Formula & System & Functional & Remark & ΔE$_B$(In 1s, initial state) with respect to the pristine-film In average [eV] & Initial-state In 1s core-level binding energy shift relative to the same atom in the defect-free structure [eV] \\
\hline
a-InGaZnO$_4$ & In atom (bonded to 6 O; 3.33 Å from the defect) at interstitial H (charge +1; as a hydroxyl; nearest metals In at 2.6 Å, In at 2.6 Å, In at 2.8 Å, Ga at 3.3 Å and In at 3.3 Å) & DFT-r2SCAN & not checked against measurements; a learned potential made the glass; without the cell's charged background, about 0.2 eV higher per unit of positive charge; with the core hole its sign may differ & 0.07 & 0.10 \\